Simulation summary

HSE06+D3 predicts that monoclinic H₃PO₄ (Cm) (external pressure of 1 GPa) has a calculated direct band gap of 8.251 eV.